PET-OMAD-S (machine-learned potential) predicts that the (100) surface plane of Pb5S4Se in #139 (4.2-Å-thick slab) has a surface energy per unit area of 0.26 J m⁻².
GGA-PBE gives Ge2STe in Cm a smallest interatomic separation of 2.500 Å.
GGA-PBE predicts that the (001) surface plane of scheelite-type NaO4I in #88 (14.7-Å-thick slab) has an ionization potential (IP) of 8.20 eV.
GGA-PBE gives a nanosheet of 1T-platinum(IV) selenide in #164 (layer count 2) an electron affinity χ of 4.60 eV.
MACE-MPA-0 (machine-learned potential) predicts that W2MoSi6 in C2/m (remark: without LO-TO splitting) has a maximum zone-center phonon frequency (no LO-TO splitting) of 397 cm⁻¹.
GGA-PBE gives a neutral F vacancy in fluorite CdF2 in Fm-3m (24-atom cell, Cd-rich) (remark: doubtful) a formation energy of 0.56 eV.
GGA-PBE gives Cd3Zn3Se3Te2S in Cm (remark: doubtful: it includes the strain energy of another functional's geometry) a formation energy from the elements of -0.56 eV/atom.
EAM (force field) predicts that Cu4Ni in #12 has a G_Hill of 55.14 GPa, an aggregate Young's modulus Y (VRH) of 147.1 GPa, an isotropic Poisson ratio (VRH) of 0.334, a longitudinal wave velocity of the polycrystalline aggregate of 4.991 km/s, a S-wave velocity of the polycrystalline material of 2.494 km/s and a Debye temperature ΘD from the average sound velocity of 366.7 K.
GGA-PBEsol predicts that Co on the Ni site (next to 2 Ag and 10 Ni) in AgNi7 in #225 (with 14.3% cobalt) has a cell length a of 7.097 Å, a mean dopant–neighbour distance over the 12 closest atoms of 2.509 Å and a volumetric strain based on volume per atom of 0.060 %.
revPBE gives the (001) surface plane of orthorhombic molybdenum hemicarbide (5.2-Å-thick slab) a DOS near EF (about ±0.2 eV) of 0.684 states/eV per atom.
r²SCAN predicts that the (10-11) surface plane of Al3Cu2 in #166 (7.3-Å-thick slab) (remark: doubtful) has a DOS near EF (about ±0.2 eV) of 0.233 states/eV per atom.
GGA-PBEsol predicts that Al5InPAs5 in Pm has a formation energy from the elements of -0.40 eV/atom.